Crystal; Space group; Case; measured; Method; Remark; Formation energy from the elements [eV per atom]
monoclinic W5Co2Ni5; No. 12; -; -; DFT-HSE06; doubtful: it includes the strain energy of another functional's geometry; 0.34
hexagonal Sc2CuGe3; No. 187; -; -; DFT (LDA); -; -0.53
orthorhombic Hf3Zr2TiPd6; No. 35; -; -; DFT-r2SCAN; -; -0.61
C5H6N2O5; P-1; -; -; DFT (LDA); doubtful: it includes the strain energy of another functional's geometry; -0.89
monoclinic HfZrSeO5; No. 6; -; -; RPA@r²SCAN; -; -2.49
TaNbS5; Immm; -; -; DFT-r2SCAN; -; -0.75
hexagonal CsScS2; No. 194; -; -; DFT-HSE06; -; -1.90
trigonal SrPbCu2As2; No. 164; -; -; WC; doubtful: it includes the strain energy of another functional's geometry; -0.41
tetragonal MgPdAu6; No. 139; -; -; DFT (LDA); doubtful: it includes the strain energy of another functional's geometry; -0.24
Mo2TiTe6; C2/m; -; -; optB88-vdW; doubtful: it includes the strain energy of another functional's geometry; -0.31
tetragonal AuSn; No. 123; -; AuSn (hexagonal, P63/mmc): formation enthalpy = -30.5 kJ/mol (298 K); WC; -; -0.07
IrHgTe4; P2/m; -; -; rev-vdW-DF2; doubtful: it includes the strain energy of another functional's geometry; -0.09
trigonal TlGeTe3; No. 162; -; -; vdW-DF2; doubtful: it includes the strain energy of another functional's geometry; 0.07
rhombohedral MoRu; No. 166; -; -; WC; -; 0.13
CrRu2MoN4; P3m1; -; -; RPA@r²SCAN; -; 0.20
trigonal VTi2Si2C5; No. 156; -; -; DFT-HSE06; -; -0.11
SnH3BCl5NSi; P21/m; -; -; MACE-MPA-0+D3(BJ) (machine-learned potential); -; -0.78
VZn; P4/nmm; -; -; MACE-MPA-0 (machine-learned potential); -; 0.02
orthorhombic ZrRuSi; No. 62; -; -; LAK; doubtful: it includes the strain energy of another functional's geometry; -0.97
monoclinic Ag2SiS3; No. 9; -; -; PET-OMat-S+D3(BJ) (machine-learned potential); -; -0.43
tetragonal SrLaInO4; No. 107; -; -; TPSS; -; -2.56
tetragonal RbMg4Sb3; No. 123; -; -; DFT (LDA); -; -0.47
rhombohedral AlGaN2; No. 166; -; -; SevenNet-0 (machine-learned potential); -; -0.69
trigonal LaGdGeN2O2; No. 156; -; -; MACE-MPA-0 (machine-learned potential); -; -1.84
orthorhombic La3Pb7; No. 65; -; -; DFT-HSE06; -; -0.58
orthorhombic Mg2Cd2ZnSe5; No. 44; -; -; PET-OMat-S (machine-learned potential); -; -0.88
Li8SF6; R-3; -; -; PET-MAD-S 1.6+D3(BJ) (machine-learned potential); -; -2.81
cubic BaZrO3; Pm-3m; started as P4/mbm; formation enthalpy = -423.2 kcal/mol (298 K); rSCAN; doubtful: it includes the strain energy of another functional's geometry; -3.60
monoclinic Si2PN3; No. 4; -; -; MACE-MPA-0 (machine-learned potential); -; -0.12
monoclinic Pd2Cu5; No. 15; -; -; vdW-DF2; doubtful: it includes the strain energy of another functional's geometry; 0.01
trigonal NbMn8Co3; No. 156; -; -; SevenNet-l3i5 (machine-learned potential); -; 0.03
orthorhombic LuTiNO2; No. 74; -; -; WC; doubtful: it includes the strain energy of another functional's geometry; -2.63